hybrid DFT (HSE06) run on CuAl4MnSe8 (R3m) finished: volume per atom = 21.1 Å³ per atom
DFT (PBEsol) run on Mg3NbIr4 (I41/amd) finished: volume per atom = 14.9 Å³ per atom
PET-OMat-S (machine-learned potential) run on Ti2Pt3Ni3 (Pmmm), +0.5% uniaxial strain along [010] finished: volume per atom = 13.6 Å³ per atom
DFT (r2SCAN) run on ordered Cd0.4Zn0.6Se (I-4m2) finished: volume per atom = 25.0 Å³ per atom
rev-vdW-DF2 run on PbCdSe2 (Amm2) finished: volume per atom = 26.6 Å³ per atom
AM05 run on CrPt5P (P4/mmm), spins parallel finished: volume per atom = 14.7 Å³ per atom
DFT (r2SCAN) run on In2MnZnF6 (Fm-3m), -1% uniaxial strain along [110] finished: volume per atom = 14.5 Å³ per atom
PET-OMat-S (machine-learned potential) run on Ir2Pb5 (C2/c) finished: volume per atom = 25.2 Å³ per atom
SevenNet-0 (machine-learned potential) run on LaYAl2O6 (P4/mmm) finished: volume per atom = 10.7 Å³ per atom
DFT (PBEsol) run on Fe3NiSi4 (R3), at 7.5 GPa finished: volume per atom = 10.5 Å³ per atom
OFR2 run on Ta7Co (Pm-3) finished: volume per atom = 17.1 Å³ per atom
hybrid DFT (HSE06) run on FeCoMn (Pnma) finished: volume per atom = 9.8 Å³ per atom